crystal, space group, theory, modulus of rigidity (Hill average) [GPa], Hill Young's modulus EH [GPa], elastic stiffness c11 [GPa], elastic stiffness c12 [GPa], elastic stiffness c13 [GPa], elastic stiffness c33 [GPa]
trigonal Cd2PtSSe2, P-3m1, PET-OMAD-S (machine-learned potential), 27.71, 74.57, 121.8, 59.78, 62.33, 112.2
rhombohedral O6ScTiY2, R-3, SevenNet-l3i5+D3(BJ) (machine-learned potential), 51.63, 135.8, 274.0, 139.2, 68.85, 125.4
GdOH, R-3m, MACE-MPA-0 (machine-learned potential), 56.23, 144.3, 183.7, 76.70, 71.09, 191.1
rhombohedral Sr4Te3, R-3m, GGA-PBEsol, 14.46, 36.87, 45.49, 17.83, 17.70, 48.50